Calculated properties

When Ba2FeTeO6 in I4/mmm is calculated with HSE, the magnitude of the largest Fe magnetic moment within atomic spheres is 3.41 μB. When tetragonal Zn<sub>3</sub>NiLa<sub>2</sub>Ge<sub>4</sub> in P-4m2 is calculated with r²SCAN, the ε<sub>2</sub>^inter(0.5 eV) is 49, the ε<sub>2</sub>^inter(0.75 eV) is 38, the ε<sub>2</sub>^inter(1 eV) is 33, the ε<sub>2</sub>^inter(1.25 eV) is 31, the ε<sub>2</sub>^inter(1.5 eV) is 30 and the ε<sub>2</sub>^inter(2 eV) is 22.